compound; symmetry; functional; E_f [eV/atom]
hexagonal La4MnSi3O13; #173; r2SCAN+U; -3.49
tetragonal Y2CoGaC; #123; r²SCAN; -0.47
orthorhombic Mn3N4; #62; r²SCAN; -0.32
orthorhombic PbTmCuSe3; #62; r²SCAN; -1.18
tetragonal Y2Ir3ZnSi4; #115; r²SCAN; -0.95
V13Al3; Amm2; r²SCAN; -0.12
monoclinic CuZnF4; #15; r2SCAN+U; -2.21
Remeika phase Sm3Co4Sn13; -; r²SCAN; -0.28
AcHS; P63/mmc; r²SCAN; -1.84
orthorhombic ScPuO3; #62; r²SCAN; -3.64
orthorhombic Ba3Zn2Ga9; #71; r²SCAN; -0.35
orthorhombic C7H5F2NO2; #19; r2SCAN+rVV10; -0.42